Calculations on V$_{3}$Se$_{2}$S$_{2}$ (space group Cm) with RPA@PBEsol (remark: doubtful: it includes the strain energy of another functional's geometry) yield a ΔE$_{mix}$ vs. C2/m V$_{3}$Se$_{4}$ and C2/m V$_{3}$S$_{4}$ of 10.65 meV per atom.